DFT results

Task: estimate the SevenNet-0 (machine-learned potential) result for Sn₃SiGe₅C₉ [P31m].
Answer: mixing energy relative to SnSi₂C₃ and SnGe₂C₃ in the P3m1 structure -0.969 meV/atom